DFT results

Calculations on Ir3MnBa2O12 (R-3m) with r2SCAN meta-GGA yield an occupation n_2p per O atom of 4.9 and an occupied O 2p band center relative to the Fermi level of -3.71 eV.
With r2SCAN meta-GGA, we obtain for IrLa2Ge3 (Pmm2) an occupation n_4s per Ge atom of 1.3, an occupied Ge 4s band center relative to the Fermi level of -8.85 eV, an occupation n_4p per Ge atom of 2.8 and an occupied Ge 4p band center relative to the Fermi level of -3.02 eV.
With r2SCAN meta-GGA, we obtain for Ca2AlF7 (Pnma) an occupation n_3p per Al atom of 0.5, an occupied Al 3p band center relative to the valence band maximum of -2.94 eV, an occupation n_2p per F atom of 5.8 and an occupied F 2p band center relative to the valence band maximum of -1.50 eV.
Calculations on Al11Cr4 (P-1) with r2SCAN meta-GGA yield an occupation n_3d per Cr atom of 5.4, an occupied Cr 3d band center relative to the Fermi level of -1.91 eV, an occupation n_3p per Al atom of 2.1 and an occupied Al 3p band center relative to the Fermi level of -3.98 eV.
With r2SCAN+U, we obtain for Na3MnCr3O8 (R-3m) an occupation n_3d per Mn atom of 4.8, an occupied Mn 3d band center relative to the valence band maximum of -4.46 eV, an occupation n_3d per Cr atom of 4.1, an occupied Cr 3d band center relative to the valence band maximum of -2.14 eV, an occupation n_2p per O atom of 5.1 and an occupied O 2p band center relative to the valence band maximum of -3.38 eV.
With r2SCAN+rVV10, we obtain for C30H34 (P-1) an occupation n_2p per C atom of 3.1, an occupied C 2p band center relative to the valence band maximum of -5.87 eV, an occupation n_1s per H atom of 0.7 and an occupied H 1s band center relative to the valence band maximum of -5.81 eV.
Calculations on Ni2In-type Rb2S (P63/mmc) with r2SCAN+rVV10 yield an occupation n_4p per Rb atom of 6.0, an occupied Rb 4p band center relative to the valence band maximum of -11.22 eV, an occupation n_3p per S atom of 5.4 and an occupied S 3p band center relative to the valence band maximum of -0.62 eV.
With r2SCAN meta-GGA, we obtain for PdSc2La (P4/mmm) an occupation n_5d per La atom of 2.7, an occupied La 5d band center relative to the Fermi level of -1.01 eV, an occupation n_4f per La atom of 0.1, an occupied La 4f band center relative to the Fermi level of -0.56 eV, an occupation n_3d per Sc atom of 1.7 and an occupied Sc 3d band center relative to the Fermi level of -1.49 eV.
With r2SCAN meta-GGA, we obtain for BiGaAu5 (P4/mmm) an occupation n_5d per Au atom of 9.7, an occupied Au 5d band center relative to the Fermi level of -4.64 eV, an occupation n_4s per Ga atom of 1.5, an occupied Ga 4s band center relative to the Fermi level of -6.33 eV, an occupation n_4p per Ga atom of 2.3 and an occupied Ga 4p band center relative to the Fermi level of -4.51 eV.
Calculations on AuPdYCa (F-43m) with r2SCAN meta-GGA yield an occupation n_4d per Y atom of 2.2, an occupied Y 4d band center relative to the Fermi level of -2.33 eV, an occupation n_4d per Pd atom of 9.5, an occupied Pd 4d band center relative to the Fermi level of -3.01 eV, an occupation n_5d per Au atom of 9.7 and an occupied Au 5d band center relative to the Fermi level of -5.08 eV.
Calculations on Cu2Si (Cmcm) with r2SCAN meta-GGA yield an occupation n_3d per Cu atom of 9.7, an occupied Cu 3d band center relative to the Fermi level of -4.07 eV, an occupation n_3p per Si atom of 3.2 and an occupied Si 3p band center relative to the Fermi level of -5.06 eV.
With r2SCAN meta-GGA, we obtain for Au2Pd2Sc3 (C2/m) an occupation n_3d per Sc atom of 1.8, an occupied Sc 3d band center relative to the Fermi level of -2.35 eV, an occupation n_4d per Pd atom of 9.3, an occupied Pd 4d band center relative to the Fermi level of -3.14 eV, an occupation n_5d per Au atom of 9.6 and an occupied Au 5d band center relative to the Fermi level of -5.28 eV.
Calculations on InK2Rb3I6 (C2/m) with r2SCAN+rVV10 yield an occupation n_4p per Rb atom of 6.0, an occupied Rb 4p band center relative to the valence band maximum of -10.37 eV, an occupation n_3p per K atom of 6.0, an occupied K 3p band center relative to the valence band maximum of -13.21 eV, an occupation n_5s per In atom of 2.0 and an occupied In 5s band center relative to the valence band maximum of -2.42 eV.
With r2SCAN meta-GGA, we obtain for Mo2W (P-1) an occupation n_5d per W atom of 4.9, an occupied W 5d band center relative to the Fermi level of -3.13 eV, an occupation n_4d per Mo atom of 5.2 and an occupied Mo 4d band center relative to the Fermi level of -3.04 eV.
Calculations on C7H14ClNO2 (P21/m) with r2SCAN+rVV10 yield an occupation n_2p per C atom of 2.8, an occupied C 2p band center relative to the valence band maximum of -3.87 eV, an occupation n_1s per H atom of 0.6, an occupied H 1s band center relative to the valence band maximum of -4.54 eV, an occupation n_2p per O atom of 4.7 and an occupied O 2p band center relative to the valence band maximum of -3.40 eV.
With r2SCAN meta-GGA, we obtain for Co3MnZrSc (R3m) an occupation n_3d per Co atom of 7.8 and an occupied Co 3d band center relative to the Fermi level of -2.33 eV.
Calculations on ZrVW (Imma) with r2SCAN meta-GGA yield an occupation n_4d per Zr atom of 3.0, an occupied Zr 4d band center relative to the Fermi level of -1.32 eV, an occupation n_3d per V atom of 3.9, an occupied V 3d band center relative to the Fermi level of -1.16 eV, an occupation n_5d per W atom of 5.1 and an occupied W 5d band center relative to the Fermi level of -1.86 eV.
With r2SCAN meta-GGA, we obtain for Rh3CaB2 (P6/mmm) an occupation n_4d per Rh atom of 8.3, an occupied Rh 4d band center relative to the Fermi level of -3.31 eV, an occupation n_2p per B atom of 2.4 and an occupied B 2p band center relative to the Fermi level of -4.52 eV.
With r2SCAN meta-GGA, we obtain for BaMgRh (P4/nmm) an occupation n_5p per Ba atom of 6.0, an occupied Ba 5p band center relative to the Fermi level of -13.68 eV, an occupation n_4d per Rh atom of 9.1 and an occupied Rh 4d band center relative to the Fermi level of -1.66 eV.
Calculations on GaMnCo2 (P4/mmm) with r2SCAN meta-GGA yield an occupation n_3d per Co atom of 7.9, an occupied Co 3d band center relative to the Fermi level of -1.65 eV, an occupation n_3d per Mn atom of 5.7, an occupied Mn 3d band center relative to the Fermi level of -2.23 eV, an occupation n_4s per Ga atom of 1.2 and an occupied Ga 4s band center relative to the Fermi level of -7.46 eV.
Calculations on Ti3V2Ga3 (P63/mcm) with r2SCAN meta-GGA yield an occupation n_4p per Ga atom of 2.6 and an occupied Ga 4p band center relative to the Fermi level of -2.34 eV.
Calculations on HgKF2 (Pm) with r2SCAN meta-GGA yield an occupation n_3p per K atom of 6.0, an occupied K 3p band center relative to the valence band maximum of -11.08 eV, an occupation n_5d per Hg atom of 9.9, an occupied Hg 5d band center relative to the valence band maximum of -4.85 eV, an occupation n_2p per F atom of 5.8 and an occupied F 2p band center relative to the valence band maximum of -2.10 eV.
Calculations on Ca2Ni3PtGe4 (P-4m2) with r2SCAN meta-GGA yield an occupation n_4p per Ge atom of 3.2 and an occupied Ge 4p band center relative to the Fermi level of -3.48 eV.
Calculations on thallium carbodiimide (Tl2CN2) (P-1) with r2SCAN+rVV10 yield an occupation n_2p per N atom of 3.9 and an occupied N 2p band center relative to the valence band maximum of -3.85 eV.